Q: What does r²SCAN+D3(BJ) give for a (100) slab of Cd₂ZnSSe₂ (#119) (8.4 Å thick film)?
A: The specific surface energy is 0.52 J/m2.

Q: What does PET-OMAD-S (machine-learned potential) give for a (110) slab of ordered Hf₀.₅Zr₀.₅C (#123) (11.6 Å thick film)?
A: The specific surface energy is 1.85 J/m2.

Task: estimate the DFT-r2SCAN result for a (010) slab of IrMoO₅ (iridium molybdenum oxide) (#38) (3.9 Å thick film) (remark: doubtful: it includes the strain energy of another functional's geometry).
Answer: specific surface energy 0.60 J/m2

Task: estimate the DFT-PBEsol result for a (112̄0) slab of hexagonal close-packed Re (6.9 Å thick film).
Answer: specific surface energy 3.61 J/m2

Task: estimate the DFT-PBE result for the (110) surface of Heusler Ni2MnSn (Fm-3m) (8.6 Å film).
Answer: specific surface energy 1.22 J/m2

Task: estimate the SevenNet-l3i5 (machine-learned potential) result for a (010) slab of CdSb (cadmium antimonide) (#61) (8.3 Å thick film).
Answer: specific surface energy 0.28 J/m2

Q: What does MACE-MPA-0 (machine-learned potential) give for the (111) surface of RuGe2 (Fm-3m) (6.8 Å film)?
A: The specific surface energy is 0.57 J/m2.

Task: estimate the DFT-PBE result for the (110) surface of InBi (F-43m) (7.1 Å film) (remark: doubtful: it includes the strain energy of another functional's geometry).
Answer: specific surface energy 0.25 J/m2